Computed values

r2SCAN run on Cd2SSe (Pmc2_1) finished: density = 5.148 g/cm³, nearest-neighbor distance averaged over all atoms = 2.574 Å, lattice constant a = 4.252 Å, b lattice parameter = 7.361 Å, unit cell dimension c = 6.922 Å, mean distance between the cadmium site and the 4 closest atoms = 2.602 Å